First-principles data

Q: What does r2SCAN give for a (001)-oriented TiIrSi2 surface (space group P21/m) (film 6.0 angstroms in thickness)?
A: The γ_surf is 1.97 J m⁻².